DFT results

ZnO, Ga_{Zn}–N_{O} center, charge +1, spin 1/2, about Cs symmetry, nucleus: Zn with 3 O at 1.93 to 1.94 Å and 1 N at 2.15 Å, 2.15 Å from the atom with the most spin by DFT-HSE06 (remark: the isotropic part lacks core polarization) → isotropic hyperfine coupling constant of ⁶⁷Zn -26.0 MHz, axial hyperfine parameter b(⁶⁷Zn) (where A∥ = a + 2b) 8.90 MHz